Computed values

Within PBEsol, cubic perovskite CdZrO3 (in the unit cell of CaZrO3) is found to have a lowest zone-center optical phonon frequency (negative if imaginary) of -248.8 cm⁻¹. rhombohedral Sc2InAlO6 (space group R3) was studied in PBEsol, where its lowest zone-center optical phonon frequency (negative if imaginary) equals 164.3 cm⁻¹, its ε_∞ (isotropic average) equals 4.488, its zero-frequency electronic refractive index (directional average) equals 2.119 and its birefringence (n_e − n_o) equals -0.058. Within SevenNet-0 (machine-learned potential), monoclinic GaAl3Se6 (space group Cm) is found to have a lowest zone-center optical phonon frequency (negative if imaginary) of 46.85 cm⁻¹. rhombohedral Pb2ZrNbO6 (space group R3m) was studied in SevenNet-l3i5 (machine-learned potential), where its lowest zone-center optical phonon frequency (negative if imaginary) equals -41.21 cm⁻¹. Within PBE, xenotime-type LuPO4 is found to have a lowest zone-center optical phonon frequency (negative if imaginary) of 122.7 cm⁻¹. rhombohedral InGaAs2 (space group R-3m) (in the unit cell of InGaTe2) was studied in CHGNet 0.3.0 (machine-learned potential), where its lowest zone-center optical phonon frequency (negative if imaginary) equals -74.55 cm⁻¹. Within r²SCAN, hexagonal MgBi (space group P-6m2) ((0001) plane strained biaxially by +2%) (remark: doubtful: it relaxed to a cell whose proportions differ from the given one's by over 8%) is found to have a lowest zone-center optical phonon frequency (negative if imaginary) of 144.5 cm⁻¹. tetragonal ZrTiO4 (space group I-4m2) (-0.5% strain applied along the [110] axis) was studied in PBEsol, where its lowest zone-center optical phonon frequency (negative if imaginary) equals -130.2 cm⁻¹. rhombohedral Zr3Te2S (space group R32) was studied in r²SCAN, where its lowest zone-center optical phonon frequency (negative if imaginary) equals 116.9 cm⁻¹. Within SevenNet-0 (machine-learned potential), orthorhombic AlSb (space group Pmmn) ((100) plane strained biaxially by +0.8%) (remark: doubtful) is found to have a lowest zone-center optical phonon frequency (negative if imaginary) of -52.60 cm⁻¹. ThIrCd (space group P-62m) was studied in PBEsol, where its lowest zone-center optical phonon frequency (negative if imaginary) equals 67.57 cm⁻¹. Within PBE+D3, a sheet of Bi2SSeTe (+1.5% biaxial strain in its plane) is found to have a lowest zone-center optical phonon frequency (negative if imaginary) of 42.67 cm⁻¹. Within Tersoff (force field), zinc-blende GaN (space group F-43m) (uniaxial [001] strain of +2.4%, laterally clamped) is found to have a lowest zone-center optical phonon frequency (negative if imaginary) of 758.5 cm⁻¹. tetragonal ZrTa2 (space group I4/mmm) (-1.5% strain applied along the [001] axis) was studied in PBEsol, where its lowest zone-center optical phonon frequency (negative if imaginary) equals 141.1 cm⁻¹. A sheet of BiSbI6 was studied in LDA, where its lowest zone-center optical phonon frequency (negative if imaginary) equals 29.44 cm⁻¹. tetragonal Cd2SSe (space group P4/mmm) (+1.6% strain applied along the [001] axis) was studied in PBEsol, where its lowest zone-center optical phonon frequency (negative if imaginary) equals 37.45 cm⁻¹. Within PET-OMAD-S (machine-learned potential), cubic CsSb2 (space group Fd-3m) is found to have a lowest zone-center optical phonon frequency (negative if imaginary) of 24.83 cm⁻¹. Within LDA, orthorhombic In4PAs3 (space group Pmm2) ((001) plane strained biaxially by +3.6%) is found to have a lowest zone-center optical phonon frequency (negative if imaginary) of 51.51 cm⁻¹. Within rev-vdW-DF2, hexagonal Al2NP (space group P-6m2) is found to have a lowest zone-center optical phonon frequency (negative if imaginary) of -269.6 cm⁻¹. gamma-MgH2 (space group Pbcn) was studied in PBE, where its lowest zone-center optical phonon frequency (negative if imaginary) equals 177.9 cm⁻¹, its ε_∞ (isotropic average) equals 4.020 and its zero-frequency electronic refractive index (directional average) equals 2.005. When MgH2 (P42/mnm) is measured, the refractive index is 1.95 (at 589 nm, middle principal value). monoclinic NiPdGeSi (space group Pm) was studied in PET-OMat-S (machine-learned potential), where its lowest zone-center optical phonon frequency (negative if imaginary) equals 102.8 cm⁻¹. Within PET-OMAD-S+D3(BJ) (machine-learned potential), trigonal MoSeTe (space group P-3m1) ((0001) plane strained biaxially by -3.6%) is found to have a lowest zone-center optical phonon frequency (negative if imaginary) of 32.42 cm⁻¹. Within r²SCAN, cubic ZrSiO4 (space group F-43m) (ε_biax = -1.5% in the (110) plane, all other strains zero) is found to have a lowest zone-center optical phonon frequency (negative if imaginary) of -102.4 cm⁻¹. B20 CoGe (pressure: 5 GPa) was studied in SevenNet-0 (machine-learned potential), where its lowest zone-center optical phonon frequency (negative if imaginary) equals 107.7 cm⁻¹. trigonal PtTe2 (space group P-3m1) was studied in optB88-vdW, where its lowest zone-center optical phonon frequency (negative if imaginary) equals 105.3 cm⁻¹. Within PBE+D3(BJ), triclinic SbI3Cl8 (space group P-1) is found to have a lowest zone-center optical phonon frequency (negative if imaginary) of 37.85 cm⁻¹. Within MACE-MPA-0 (machine-learned potential), orthorhombic FeCoNi2 (space group Pmm2) is found to have a lowest zone-center optical phonon frequency (negative if imaginary) of 140.4 cm⁻¹. Within PBEsol, tetragonal Sn2PbSi (space group P-4m2) is found to have a lowest zone-center optical phonon frequency (negative if imaginary) of 32.67 cm⁻¹. KLaZr2O6 (space group Fm-3m) was studied in PBEsol, where its lowest zone-center optical phonon frequency (negative if imaginary) equals -253.8 cm⁻¹, its ε_∞ (isotropic average) equals 5.113, its zero-frequency electronic refractive index (directional average) equals 2.261 and its birefringence (n_e − n_o) equals 0.000. hexagonal NbP (space group P-6m2) ((0001) plane strained biaxially by +0.5%) was studied in PET-OMAD-S (machine-learned potential), where its lowest zone-center optical phonon frequency (negative if imaginary) equals 359.1 cm⁻¹. Within PBEsol, orthorhombic Sr2PdO3 (space group Immm) (+2% strain applied along the [001] axis) is found to have a lowest zone-center optical phonon frequency (negative if imaginary) of -167.5 cm⁻¹. orthorhombic RuCuAl12 (space group Amm2) (pressure: 2.5 GPa) was studied in PBEsol, where its lowest zone-center optical phonon frequency (negative if imaginary) equals -35.86 cm⁻¹.